DFT results

With r²SCAN, we obtain for GdScGeH (#139) a Drude plasma frequency of 2.09 eV, an RMS Fermi velocity of 3.30 ×10⁵ m/s, a λ × ρ_0 of 47.4 ×10⁻¹⁶ Ω m², a lowest Drude plasma frequency of 1.70 eV, a ħω_p (max) of 2.71 eV and a product of resistivity and electron mean free path along the most favourable axis of 38.6 ×10⁻¹⁶ Ω m².

Calculations on Ca2MgSbO6 (#14) with r²SCAN yield a Drude plasma frequency of 0.64 eV, an RMS Fermi velocity of 0.72 ×10⁵ m/s, a λ × ρ_0 of 94.7 ×10⁻¹⁶ Ω m², a lowest Drude plasma frequency of 0.59 eV, a ħω_p (max) of 0.73 eV and a product of resistivity and electron mean free path along the most favourable axis of 83.7 ×10⁻¹⁶ Ω m².

Calculations on CaRh3As2 (#12) with r²SCAN yield a Drude plasma frequency of 2.43 eV, an RMS Fermi velocity of 3.18 ×10⁵ m/s, a λ × ρ_0 of 27.9 ×10⁻¹⁶ Ω m², a lowest Drude plasma frequency of 1.25 eV, a ħω_p (max) of 3.20 eV and a product of resistivity and electron mean free path along the most favourable axis of 15.6 ×10⁻¹⁶ Ω m².

Calculations on Pt2In2Ga (#71) with r²SCAN yield a Drude plasma frequency of 6.71 eV, an RMS Fermi velocity of 10.8 ×10⁵ m/s, a λ × ρ_0 of 12.3 ×10⁻¹⁶ Ω m², a lowest Drude plasma frequency of 5.39 eV, a ħω_p (max) of 8.21 eV and a product of resistivity and electron mean free path along the most favourable axis of 8.66 ×10⁻¹⁶ Ω m².

With r2SCAN+rVV10, we obtain for Hg2CrTa2Se6 (#12) a Drude plasma frequency of 1.99 eV, an RMS Fermi velocity of 4.22 ×10⁵ m/s, a λ × ρ_0 of 54.6 ×10⁻¹⁶ Ω m², a lowest Drude plasma frequency of 0.64 eV, a ħω_p (max) of 2.41 eV and a product of resistivity and electron mean free path along the most favourable axis of 37.9 ×10⁻¹⁶ Ω m².

Calculations on ordered Ta0.5Nb0.5Ir (#123) with r²SCAN yield a Drude plasma frequency of 7.60 eV, an RMS Fermi velocity of 7.04 ×10⁵ m/s, a λ × ρ_0 of 6.37 ×10⁻¹⁶ Ω m², a lowest Drude plasma frequency of 7.55 eV, a ħω_p (max) of 7.69 eV and a product of resistivity and electron mean free path along the most favourable axis of 6.32 ×10⁻¹⁶ Ω m².

With r²SCAN, we obtain for Hf2PdZn16 (R3m) a Drude plasma frequency of 4.00 eV, an RMS Fermi velocity of 5.89 ×10⁵ m/s, a λ × ρ_0 of 19.0 ×10⁻¹⁶ Ω m², a lowest Drude plasma frequency of 3.97 eV, a ħω_p (max) of 4.06 eV and a product of resistivity and electron mean free path along the most favourable axis of 18.8 ×10⁻¹⁶ Ω m².

With r²SCAN, we obtain for Ca2NpN3 (#12) a Drude plasma frequency of 0.45 eV, an RMS Fermi velocity of 1.13 ×10⁵ m/s, a λ × ρ_0 of 287 ×10⁻¹⁶ Ω m², a lowest Drude plasma frequency of 0.24 eV, a ħω_p (max) of 0.52 eV and a product of resistivity and electron mean free path along the most favourable axis of 210 ×10⁻¹⁶ Ω m².